Calculated properties

Task: estimate the PBEsol on HSE06 geometries result for Mn on Ga's site in wurtzite GaN in P63mc (charge +1, spin 3/2, about Cs symmetry, nucleus: Ga with 4 N at 1.93 to 2.00 Å, 3.2 Å from the atom with the most spin, mean of 2 alike).
Answer: nuclear quadrupole coupling constant (NQCC) of gallium-69 15.6 MHz and spin density integrated over the atom's Voronoi cell 0.012 electrons

Q: What does HSE06 hybrid DFT give for a complex of a gallium-for-magnesium substitution and a magnesium vacancy (Ga_Mg–V_Mg) in MgO in No. 225 (charge +2, spin 3/2, about C2v symmetry, nucleus: Ga with 6 O at 1.97 to 2.10 Å, part of the defect, 3.58 Å from the atom with the most spin)?
A: The nuclear quadrupole coupling constant (NQCC) of gallium-69 is -6.13 MHz, the EFG asymmetry parameter η is 0.47 and the spin density integrated over the atom's Voronoi cell is -0.001 electrons.

Q: What does PBEsol on HSE06 geometries give for a complex of an iron-for-gallium substitution and a silicon-for-gallium substitution (Fe_Ga–Si_Ga) in β-Ga2O3 (charge +1, spin 5/2, on the Ga site with 4 O at a mean 1.84 Å and the Ga site with 6 O at a mean 2.00 Å, about Cs symmetry, nucleus: Ga with 4 O at 1.83 to 1.87 Å, 3.34 Å from the atom with the most spin, mean of 2 alike)?
A: The nuclear quadrupole coupling constant (NQCC) of gallium-69 is 15.1 MHz and the spin density integrated over the atom's Voronoi cell is 0.008 electrons.

Q: What does DD-PBE0 on HSE06 geometries give for a complex of a tungsten-for-indium substitution and a zinc vacancy (W_In–V_Zn) in InGaZnO4 in No. 10 (Ga and Zn ordered in rows, charge 0, spin 1/2, on the In site with 6 O at a mean 2.19 Å, about C1 symmetry, nucleus: Ga with 5 O at 1.86 to 2.04 Å, 3.15 Å from the atom with the most spin) (remark: sensitive to the k-mesh)?
A: The nuclear quadrupole coupling constant (NQCC) of gallium-69 is 20.7 MHz and the spin density integrated over the atom's Voronoi cell is 0.010 electrons.

Q: What does PBEsol on HSE06 geometries give for a complex of a chlorine-for-carbon substitution and a gallium-for-silicon substitution (Cl_C–Ga_Si) in 4H-SiC (4H polytype, charge +1, spin 1/2, on the hexagonal site of C and the hexagonal site of Si, about Cs symmetry, nucleus: Ga with 3 C at 1.93 Å and 1 Cl at 2.36 Å, part of the defect, 3.9 Å from the atom with the most spin)?
A: The nuclear quadrupole coupling constant (NQCC) of gallium-69 is 102 MHz and the spin density integrated over the atom's Voronoi cell is 0.001 electrons.